DFT results

Mg$_{5}$AgGa$_{6}$ in Immm by r²SCAN => minimum magnesium–silver bond distance d$_{min}$ 2.87 Å, minimum magnesium–gallium bond distance d$_{min}$ 2.88 Å
TlCaGaO$_{4}$ in Cmcm by r²SCAN => minimum gallium–oxygen bond distance d$_{min}$ 1.84 Å, minimum thallium–oxygen bond distance d$_{min}$ 2.11 Å, minimum calcium–oxygen bond distance d$_{min}$ 2.34 Å
Y$_{8}$AsP$_{3}$Te$_{3}$ in R$\bar{3}$m by r2SCAN+rVV10 => minimum yttrium–phosphorus bond distance d$_{min}$ 2.77 Å, minimum yttrium–arsenic bond distance d$_{min}$ 2.87 Å, minimum yttrium–tellurium bond distance d$_{min}$ 3.09 Å
rock-salt strontium monotelluride by r2SCAN+rVV10 => minimum strontium–tellurium bond distance d$_{min}$ 3.33 Å
PmBi$_{2}$PuO$_{8}$ in C2/m by r²SCAN => minimum plutonium–oxygen bond distance d$_{min}$ 1.86 Å, minimum bismuth–oxygen bond distance d$_{min}$ 2.12 Å, minimum promethium–oxygen bond distance d$_{min}$ 2.35 Å
Nb$_{3}$InB$_{2}$ in P6$_{3}$/mmc by r²SCAN => minimum niobium–boron bond distance d$_{min}$ 2.22 Å, minimum niobium–indium bond distance d$_{min}$ 3.05 Å
K$_{8}$ZnTl$_{10}$ in P4/nnc by r²SCAN => minimum zinc–thallium bond distance d$_{min}$ 2.90 Å, minimum potassium–thallium bond distance d$_{min}$ 3.52 Å
CsAmSe$_{2}$ in P6$_{3}$/mmc by r2SCAN+rVV10 => minimum americium–selenium bond distance d$_{min}$ 2.94 Å, minimum cesium–selenium bond distance d$_{min}$ 3.59 Å
NaTlCaBr$_{6}$ in P$\bar{3}$1c by r2SCAN+rVV10 => minimum thallium–bromine bond distance d$_{min}$ 2.77 Å, minimum calcium–bromine bond distance d$_{min}$ 2.88 Å, minimum sodium–bromine bond distance d$_{min}$ 2.96 Å
TlUSbO6 in Imma by r²SCAN => minimum antimony–oxygen bond distance d$_{min}$ 1.97 Å, minimum uranium–oxygen bond distance d$_{min}$ 2.06 Å, minimum thallium–oxygen bond distance d$_{min}$ 2.61 Å
HfTi$_{3}$Zn$_{2}$ in P4/mmm by r²SCAN => minimum titanium–zinc bond distance d$_{min}$ 2.75 Å, minimum hafnium–titanium bond distance d$_{min}$ 3.00 Å
La$_{4}$IrPdTe$_{2}$ in P2/m by r2SCAN+rVV10 => minimum lanthanum–iridium bond distance d$_{min}$ 2.88 Å, minimum lanthanum–palladium bond distance d$_{min}$ 3.00 Å, minimum lanthanum–tellurium bond distance d$_{min}$ 3.26 Å
silver vanadium trioxide (AgVO$_{3}$) in R$\bar{3}$ by r²SCAN => minimum vanadium–oxygen bond distance d$_{min}$ 1.74 Å, minimum silver–oxygen bond distance d$_{min}$ 2.34 Å
CsAcHgTe$_{3}$ in Cmcm by r2SCAN+rVV10 => minimum mercury–tellurium bond distance d$_{min}$ 2.81 Å, minimum actinium–tellurium bond distance d$_{min}$ 3.30 Å, minimum cesium–tellurium bond distance d$_{min}$ 3.82 Å
VS$_{4}$Br in C2/c by r2SCAN+rVV10 => d$_{NN}$(S–S) 2.05 Å, minimum vanadium–sulfur bond distance d$_{min}$ 2.37 Å, d$_{NN}$(Br–Br) 3.00 Å
YMnO$_{4}$ in I4$_{1}$/amd by r2SCAN+U => minimum manganese–oxygen bond distance d$_{min}$ 1.69 Å, minimum yttrium–oxygen bond distance d$_{min}$ 2.31 Å
C$_{8}$H$_{4}$N$_{2}$O$_{2}$ in P2$_{1}$/c by r2SCAN+rVV10 => minimum carbon–hydrogen bond distance d$_{min}$ 1.08 Å, minimum carbon–nitrogen bond distance d$_{min}$ 1.29 Å, minimum carbon–oxygen bond distance d$_{min}$ 1.36 Å
MnCo$_{5}$ in Cmmm by r²SCAN => d$_{NN}$(Co–Co) 2.41 Å, minimum manganese–cobalt bond distance d$_{min}$ 2.54 Å
La$_{2}$C$_{2}$Te in C2/c by r²SCAN => d$_{NN}$(C–C) 1.31 Å, minimum lanthanum–carbon bond distance d$_{min}$ 2.50 Å, minimum lanthanum–tellurium bond distance d$_{min}$ 3.31 Å
Pd2Ag6Au3 in P-1 by r²SCAN => d$_{NN}$(Ag–Ag) 2.85 Å, minimum palladium–silver bond distance d$_{min}$ 2.85 Å, minimum palladium–gold bond distance d$_{min}$ 2.85 Å, minimum silver–gold bond distance d$_{min}$ 2.86 Å
Cu$_{2}$BeGeTe$_{4}$ in I$\bar{4}$ by r2SCAN+rVV10 => minimum beryllium–tellurium bond distance d$_{min}$ 2.44 Å, minimum copper–tellurium bond distance d$_{min}$ 2.55 Å, minimum germanium–tellurium bond distance d$_{min}$ 2.63 Å
Na2FeAlSi4O12 in C2 by r2SCAN+U => minimum silicon–oxygen bond distance d$_{min}$ 1.60 Å, minimum aluminum–oxygen bond distance d$_{min}$ 1.87 Å, minimum iron–oxygen bond distance d$_{min}$ 1.93 Å, minimum sodium–oxygen bond distance d$_{min}$ 2.37 Å
YIrSi in Pnma by r²SCAN => minimum iridium–silicon bond distance d$_{min}$ 2.46 Å, minimum yttrium–silicon bond distance d$_{min}$ 2.93 Å
Co$_{3}$Ir in Pnma by r²SCAN => d$_{NN}$(Co–Co) 2.50 Å, minimum cobalt–iridium bond distance d$_{min}$ 2.52 Å